DFT results

Within transition-state theory on optB88-vdW//r2SCAN+rVV10 (no better than guessing on published processes), the initial uptake of bis(ethylcyclopentadienyl)ruthenium after the inhibitor bis(dimethylamino)dimethylsilane (100 Pa; a full layer wherever it stays) on uncovered Ru(0001) compared with a SiOCH surrogate, methylated amorphous SiO₂ carrying 2.8 Si-bound CH₃ and 1.4 OH per nm² (precursor pressure of 10 Pa) (remark: r2SCAN+rVV10 missed its lab check on sticking probabilities; first steps on ideal surfaces, not a film's selectivity; one patch of a glass that a learned potential made; the slab may have a lower form; this approach missed its lab check on selectivity; uptake on Ru(0001) is rough; uptake on SiOCH may be too high) is found to have a log10(R_Ru(0001)/R_SiOCH) for uptake at 150 °C of 19.3, a log10(R_Ru(0001)/R_SiOCH) for uptake at 250 °C of 14.5 and a log10(R_Ru(0001)/R_SiOCH) for uptake at 350 °C of 11.3.